DFT results

Calculations on SrZrO₂S [P4mm] with PBEsol (remark: without LO-TO splitting) yield a highest optical phonon frequency at Γ of 503 cm-1.
With HSE12s, we obtain for MgSnTe₂ [R-3m] (at a pressure of 1 GPa) a volume of 28.6 A^3/atom.
Calculations on Cd₂I₃Cl₃ [C2] (+3% (001) biaxial strain, out-of-plane dimension fixed) with PBEsol yield an average nearest-neighbor distance ⟨d_NN⟩ of 2.575 Å, a shortest bond length from Cl to its first coordination sphere of 2.493 Å and a first-shell Cl bond distance (max.) of 2.561 Å.
With PBEsol, we obtain for Mg3ZnSeTe3 [Cm] (-1.5% biaxial strain in the (100) plane) an E_strained − E_unstrained of 3.159 meV per atom and a half-trace of the in-plane stress tensor (compression negative) of -1.137 GPa.
With N12, we obtain for Ba₂CN₂Cl₂ [C2/m] a static dielectric constant of 8.1.
With LDA, we obtain for LaLuInF₇ [Amm2] a computed band gap of 4.02 eV.
With HSE06, we obtain for Nb₃WSn₂ [Amm2] a lowest optical-branch frequency at the BZ center (negative for an imaginary mode) of 102.2 cm-1.
With PBEsol, we obtain for Cu₃AuAg₈ [C2/m] a density of electronic states g(E) within roughly 0.4 eV on either side of the Fermi level of 0.260 states/eV per atom and a highest zone-center phonon frequency of the computed cell of 197.3 cm-1.